First-principles data

## hexagonal Hf (P6_3/mmc), migration of the H interstitial
RPBE on rescaled r2SCAN geometries results
remark: the same calculation in r2SCAN missed its lab check on activation energies
migration barrier for diffusion in three dimensions (without zero-point energy): 0.44 eV
migration barrier for diffusion in three dimensions (with zero-point energy from r2SCAN): 0.40 eV

## orthorhombic Ni2Si (nickel silicide) (Pnma), migration of the O interstitial
r2SCAN results
remark: not checked against measurements
migration barrier for diffusion in three dimensions (without zero-point energy): 1.34 eV
migration barrier for diffusion in three dimensions (with zero-point energy): 1.34 eV

## tetragonal TiAl3 intermetallic (I4/mmm), migration of the O interstitial
PBEsol on rescaled r2SCAN geometries results
remark: not checked against measurements
migration barrier for diffusion in three dimensions (without zero-point energy): 0.50 eV
migration barrier for diffusion in three dimensions (with zero-point energy from r2SCAN): 0.50 eV

## cubic Ag (Fm-3m), migration of the F interstitial
PBEsol on rescaled r2SCAN geometries results
remark: not checked against measurements
migration barrier for diffusion in three dimensions (without zero-point energy): 0.31 eV
migration barrier for diffusion in three dimensions (with zero-point energy from r2SCAN): 0.31 eV

## hexagonal TaN (tantalum nitride) (P-6m2), migration of the O interstitial
PBEsol on rescaled r2SCAN geometries results
remark: not checked against measurements; a lower path may have been missed
migration barrier for diffusion in three dimensions (without zero-point energy): 4.44 eV
migration barrier for diffusion in three dimensions (with zero-point energy from r2SCAN): 4.38 eV

## tetragonal CuAl2 intermetallic (I4/mcm), migration of the B interstitial
RPBE on rescaled r2SCAN geometries results
remark: not checked against measurements
migration barrier for diffusion in three dimensions (without zero-point energy): 1.48 eV
migration barrier for diffusion in three dimensions (with zero-point energy from r2SCAN): 1.46 eV

## cubic Au (Fm-3m), migration of the O interstitial
r2SCAN+rVV10 on rescaled r2SCAN geometries results
remark: the same calculation in r2SCAN missed its lab check on diffusivities
migration barrier for diffusion in three dimensions (without zero-point energy): 0.54 eV
migration barrier for diffusion in three dimensions (with zero-point energy from r2SCAN): 0.52 eV

## W (Im-3m), B migration by the interstitial mechanism
RPBE on rescaled r2SCAN geometries results
remark: the same calculation in r2SCAN missed its lab check on diffusivities
migration barrier for diffusion in three dimensions (without zero-point energy): 1.59 eV
migration barrier for diffusion in three dimensions (with zero-point energy from r2SCAN): 1.55 eV